Bi₂O₂Te (I4/mmm), (101) surface plane, d_slab = 3.8 Å by DFT (r2SCAN) -> ionisation energy 4.8 eV
Al₂Ga (C2/m), (001) surface plane, d_slab = 4.7 Å by DFT-PBE -> calculated bandgap 0.0 eV
GaAl₂B₃N₃P₃ (P31m), (101̄0) surface plane, d_slab = 14.3 Å by DFT (r2SCAN) (remark: doubtful: it includes the strain energy of another functional's geometry) -> surface energy per unit area 1.4 J m-2
PbSn4SeTe4 (I4mm), (100) surface, 6.8 Å film by DFT-PBE -> CBM depth below vacuum 4.1 eV
Mo₃S₄SeTe (Cm), isolated sheet, 2-layer-thick film by DFT-PBEsol (remark: doubtful) -> CBM depth below vacuum 3.9 eV
Ga2Al2SiO8 (C2/m), (001) surface, 22.4 Å film by PBE0 -> ionisation energy 8.1 eV
rock-salt ZrC (Fm3̄m), Hf atom occupying a Zr lattice site, 1 out of 16 by DFT-PBE -> N(E) within ~0.4 eV of E_F 0.156 states/eV per atom
WAs2 (C2/m), (100) surface, 4.0 Å film by DFT-PBE -> avg. NN distance r_NN 2.549 Å, extent of the slab's atomic coordinates along the surface normal 2.236 Å, minimum distance between any two atoms 2.542 Å
Pt2Si (Fmmm), under +1.2% of biaxial strain in the (110) plane by DFT-PBEsol -> lattice parameter a 5.520 Å, unit-cell edge length b 5.622 Å, lattice parameter c 6.022 Å
W₃TaS₆Te₂ (P3m1), Sb atom occupying a Te lattice site (9-fold site), 1 out of 6 by r2SCAN+D3(BJ) -> substitution energy 0.2 eV
SnPtSe4 (P-3m1), neutral Se vacancy (next to 3 Sn), 24-atom cell by r2SCAN+D3(BJ) -> average outward relaxation of the first-neighbor shell around the defect 0.000 Å, largest host-atom relaxation distance 0.634 Å
Ag, (0001) film, about 7 Å thick, with Co for the outermost Ag by DFT-PBE -> N(E) within ~0.2 eV of E_F 1.960 states/eV per atom, spin polarisation in the vicinity of the Fermi level -82.25 %, highest spin magnetic moment among all atomic sites 1.933 Bohr magnetons